{"formula": "S substituting for Si at the coincidence NiSi2–TiN interface (Si-terminated NiSi2(111), N-terminated TiN(111))", "case": "solute coverage 1 atom per 0.88 nm², 7:12 coincidence cell, 10.9° rotation, TiN strained -2.8% and -2.8%", "xc": "DFT-r2SCAN", "remark": "not checked against measurements; an idealized interface, with no sites tried inside the TiN; the fracture surfaces are metastable; the conductor would break within itself first", "bulk-to-free-surface segregation energy of a substitutional solute, bulk NiSi2 to NiSi2 fracture surface (negative ⇒ segregation favoured) [eV]": -3.16}